Simulation summary

1. ZnGaGeAs$_3$ (C222$_1$): r2SCAN+rVV10 magnetization M 0.00 μ_B/atom
2. Cs2Co6Ni9In13Sb4 (R-3m): r2SCAN+rVV10 (remark: the magnetic order is undecided) magnetization M 0.20 μ_B/atom
3. CsSc$_4$O$_2$N$_3$ (R$\bar{3}$m): r2SCAN+rVV10 magnetization M 0.00 μ_B/atom
4. Ca$_2$YTh$_3$Sb$_6$ (P$\bar{3}$1m): DFT (r2SCAN) magnetization M 0.00 μ_B/atom